DFT results

With PET-OMat-S (machine-learned potential), we obtain for Rb2InBiI6 (Fm-3m) a Γ-point frequency of the computational cell's topmost phonon branch of 113.0 cm^-1. With MS0, we obtain for SrGe2P2 (R-3m) an electronic density of states near the Fermi level (within about 0.4 eV) of 0.074 states/eV per atom. With vdW-DF-C09, we obtain for Y3CBi (100) (P4/mbm) (d_slab = 10.3 Å) an electronic density of states near the Fermi level (within about 0.2 eV) of 0.854 states/eV per atom. With r²SCAN+D3(BJ), we obtain for Y2GeCl2 (R-3m) a hole effective mass (harmonic mean over directions) of 0.544 m_0. Calculations on WPd5Cu4 (110) (P4/mmm) (d_slab = 5.9 Å) with r2SCAN meta-GGA yield a specific surface energy of 1.9 J/m^2. With vdW-DF, we obtain for Ba_La in LaPd5P (P4/mmm) (1-in-4 replacement) an electronic density of states near the Fermi level (within about 0.4 eV) of 0.353 states/eV per atom. With DFT (PBEsol), we obtain for Ba2VS4 (P2_1/m) an enthalpy of formation of -1.6 eV/atom. With DFT (PBEsol), we obtain for Ba_K (site 2 of 3) in ordered K1.5Na0.5CuP (Pm) (1-in-12 replacement) a ΔE_sub of -0.2 eV. With DFT (PBEsol), we obtain for LaYGaAl (F-43m) an electronic density of states near the Fermi level (within about 0.4 eV) of 0.504 states/eV per atom. Calculations on LaPtAlSi2 (I4mm) with DFT (PBEsol) yield a compression modulus of 117 GPa. With r2SCAN meta-GGA, we obtain for the (001) surface of RhBi2 (P21/c) (12.3 Å film) an average nearest-neighbor distance of 2.671 angstrom, a film thickness t from the outermost nuclear positions of 10.51 angstrom and a shortest interatomic contact of 2.599 angstrom. Calculations on Ir2InO6 (P-31m) with r2SCAN meta-GGA (remark: doubtful: the cell's symmetry or starting geometry may have kept it from a lower structure) yield a net spin moment of 0.3 Bohr magnetons per atom. Calculations on Pb_Ir in A15 V3Ir (Pm-3n) (x_Pb = 25%) with DFT (PBEsol) yield an electronic density of states near the Fermi level (within about 0.4 eV) of 1.040 states/eV per atom. With DFT (PBEsol), we obtain for Hf3Ir3Co3Al2In (Imm2) an electronic density of states near the Fermi level (within about 0.4 eV) of 0.454 states/eV per atom, a spin polarisation near the Fermi level of 25.54 %, a Hill shear modulus of 79.09 GPa, a VRH Young's modulus of 209.8 GPa, a Γ-point frequency of the computational cell's topmost phonon branch of 296.9 cm^-1 and a largest local magnetic moment (spin contribution) of 0.945 μ_B. Calculations on YTi2Rh2 (100) (I4/mmm) (d_slab = 6.3 Å) with r²SCAN+SOC yield an electronic density of states near the Fermi level (within about 0.2 eV) of 1.081 states/eV per atom. With HSE06 hybrid DFT, we obtain for Ta2IrAl3 (P6_3/mmc) a calculated band gap of 0.0 eV. With DFT (PBEsol), we obtain for the (110) surface of LaYInGa (F-43m) (10.5 Å film) an electronic density of states near the Fermi level (within about 0.2 eV) of 0.733 states/eV per atom. Calculations on TiMo3N4 (P63/mmc) with SevenNet-l3i5 (machine-learned potential) yield an enthalpy of formation of -0.7 eV/atom. Calculations on v_W^× (next to 2 Mo, 1 Nb and 5 W) in NbW5Mo2 (C2/m) (supercell size: 24 atoms) with DFT (PBEsol) yield an electronic density of states near the Fermi level (within about 0.4 eV) of 0.595 states/eV per atom. Calculations on ZrSnS4 (100) (P2_1) (d_slab = 18.7 Å) with HSE12 yield an EA of 5.7 eV. With DFT-LDA, we obtain for Si substituting for Al (site 1 of 3) in Mg5Al9 (R-3m) (1 in 36) an electronic density of states near the Fermi level (within about 0.4 eV) of 0.403 states/eV per atom. Calculations on Po6Bi5AsSe3 (Cm) with r²SCAN+D3(BJ) yield a density ρ of 8.674 g/cm^3, an average nearest-neighbor distance of 2.983 angstrom, a lattice parameter along the a axis of 7.491 angstrom, a b lattice parameter of 12.97 angstrom, a unit cell dimension c of 10.59 angstrom and a cell angle beta (conventional cell) of 103.7 deg. Calculations on TiIrZn2 (100) (P2_1/m) (d_slab = 9.9 Å) with SCAN+rVV10 yield an electronic density of states near the Fermi level (within about 0.2 eV) of 0.571 states/eV per atom. With TM, we obtain for MgCd5Te6 (R3) a calculated widest DOS gap near the Fermi level E_F of 1.233 eV and a calculated HOMO-LUMO gap of 1.233 eV. Calculations on v_Ra^× in Ra2CaSeO6 (Fm-3m) (supercell size: 40 atoms) with DFT (PBEsol) yield a net spin magnetization integrated over the cell of 1.991 μ_B and a largest local magnetic moment (spin contribution) of 0.080 μ_B. With HSE06 hybrid DFT, we obtain for the (110) surface of Nb3W2Mo (P4mm) (6.8 Å film) a workfunction of 4.7 eV. With r²SCAN+SOC, we obtain for TiAu2Zn2 (110) (Cmcm) (d_slab = 8.2 Å) an electronic density of states near the Fermi level (within about 0.2 eV) of 0.645 states/eV per atom. Calculations on Fe4Pd5 (110) (I4/mmm) (d_slab = 11.3 Å) with r2SCAN meta-GGA yield a workfunction of 4.4 eV. Calculations on P_O (next to 1 Ti and 3 Zn) in ordered inverse spinel dizinc titanate (1-in-16 replacement) with DD-PBE0 (remark: doubtful) yield a calculated widest DOS gap near the Fermi level E_F of 1.064 eV, a net spin magnetization integrated over the cell of 0.500 μ_B and a largest local magnetic moment (spin contribution) of 0.205 μ_B. Measurements on undoped Zn2TiO4 (cubic inverse spinel, Fd-3m) find an optical gap of 3.56 eV (direct Tauc plot, phase assigned within multiphase powder, diffuse reflectance Tauc plot). With optB88-vdW, we obtain for Tl2ReCl2Br4 (C2/m) (remark: not the ground state) a net spin moment of 0.3 Bohr magnetons per atom. With PET-OMAD-S (machine-learned potential), we obtain for v_Se^× (next to 2 Ti and 1 W) in W2TiMoSe8 (Pmm2) (24-atom cell, chemical potentials of the pure elements) (remark: doubtful: it includes the strain energy of another functional's geometry) a formation enthalpy of 2.4 eV. Calculations on CaMgPd2Si2 (P-3m1) with r2SCAN meta-GGA yield an electronic density of states near the Fermi level (within about 0.4 eV) of 0.385 states/eV per atom.